DFT results

Cd2Zn2TeS3 [Cm] / GGA-PBEsol / formation energy -0.6 eV/atom
Hf2CrIn [P4/mmm] / GGA-PBEsol / formation energy -0.1 eV/atom
Ca2IrNi [R3m] / HSE06+D3(BJ) / formation energy -0.1 eV/atom
TiAg2Al3 [Pm] / LDA / formation energy -0.2 eV/atom
Mg3TaIr4 [P4/mmm] / BEEF-vdW / formation energy -0.6 eV/atom
Pb5Se4Te [R3m] / r2SCAN-L / formation energy -0.5 eV/atom
Al2BN2P [Imm2] / RPA@r2SCAN / formation energy -1.0 eV/atom
Cd2Pb2BiAs3 [C2] / GGA-PBEsol / formation energy 0.1 eV/atom
CsKPdICl3 [Pm] / GGA-PBEsol / formation energy -1.4 eV/atom
Nb6VPt [Pm-3] / LAK / formation energy -0.3 eV/atom
PbCd2SSe2 [P-3m1] / LAK (remark: doubtful: it includes the strain energy of another functional's geometry) / formation energy -0.7 eV/atom
Mn2PtNi9 [P-3m1] / MACE-MPA-0 (machine-learned potential) / formation energy -0.1 eV/atom
MgCu2SiS2Se2 [Fmm2] / PET-OMAD-S (machine-learned potential) / formation energy -0.6 eV/atom
FePtNi [I4mm] / GGA-PBEsol / formation energy -0.1 eV/atom
MgCuP [F-43m] / LDA / formation energy -0.4 eV/atom
Li3TlI4 [Cmmm] / LDA / formation energy -1.3 eV/atom
LaCuO2 [Pmma] / vdW-DF2 / formation energy -2.4 eV/atom
YLuO2H2 [P-4m2] / HSE06 (remark: doubtful: it includes the strain energy of another functional's geometry) / formation energy -2.4 eV/atom
LaCN2Cl [P21/m] / PET-OMAD-S (machine-learned potential) / formation energy -1.0 eV/atom
Sn2TaS3Te3 [P3m1] / r2SCAN-L (remark: doubtful: it includes the strain energy of another functional's geometry) / formation energy -0.4 eV/atom
NaAgF6 [R-3] / PET-MAD-S 1.6 (machine-learned potential) / formation energy -1.4 eV/atom
PdNiIn2 [Fm-3m] / AM05 (remark: doubtful: it includes the strain energy of another functional's geometry) / formation energy -0.3 eV/atom
Ag2CdS4 [I41/a] / GGA-PBEsol / formation energy -0.1 eV/atom
Ba2Sr2AsSbCl2 [P2/m] / LDA (remark: doubtful: it includes the strain energy of another functional's geometry) / formation energy -1.7 eV/atom